{"compound": "Ru2Fe3V4", "space_group": "P-3m1", "method": "r2SCAN", "bulk modulus [GPa]": 198}
{"compound": "LiMgPtO4", "space_group": "Imma", "method": "r2SCAN", "magnetic moment [μB/atom]": 0.1}
{"compound": "Th2RuIr3Si4", "space_group": "P-4m2", "method": "r2SCAN", "plasma frequency [eV]": 3.52, "rms Fermi velocity [×10⁵ m/s]": 4.49, "resistivity times mean free path [×10⁻¹⁶ Ω m²]": 18.6, "lowest plasma frequency [eV]": 1.42, "highest plasma frequency [eV]": 4.19, "resistivity times mean free path along best axis [×10⁻¹⁶ Ω m²]": 13.3}
{"compound": "Ce2CaS2F4", "space_group": "I4/mmm", "method": "r2SCAN", "electron density of states mass [m_e]": 0.46, "effective density of conduction states at 300 K [per cm³]": 8e+18, "distance to the next conduction band of its spin [eV]": 0.40, "distance to the conduction bottom of the other spin [eV]": 0.20, "hole mass [m_e]": 3.1, "hole density of states mass [m_e]": 3.1}
{"compound": "Mg4Ni2Sn5", "space_group": "P2/m", "system": "119Sn Mössbauer spectrum", "method": "r2SCAN", "mean isomer shift against CaSnO3 or SnO2 [mm/s]": 2.35}
{"compound": "PuAc2TlO8", "space_group": "P2/m", "method": "r2SCAN", "mean Bader charge (Tl) [e]": 1.53, "mean Bader charge (Ac) [e]": 2.35, "mean Bader charge (Pu) [e]": 2.75, "mean Bader charge (O) [e]": -1.12}
{"compound": "C14H18O12S2Zn", "space_group": "P-1", "method": "r2SCAN+rVV10", "mean Bader basin volume (Zn) [Å³]": 8.8, "mean Bader basin volume (H) [Å³]": 3.4, "mean Bader basin volume (C) [Å³]": 9.3, "mean Bader basin volume (O) [Å³]": 16.7, "mean Bader basin volume (S) [Å³]": 13.3}
{"compound": "ReDy2B6", "space_group": "Pbam", "method": "r2SCAN", "remark": "metallic, and in good metals electrons carry most of the heat", "bulk over shear modulus": 1.11, "longitudinal sound speed [km/s]": 6.95, "transverse sound speed [km/s]": 4.45, "mean sound speed [km/s]": 4.89, "Debye temperature [K]": 658, "minimum lattice thermal conductivity [W/(m K)]": 1.8}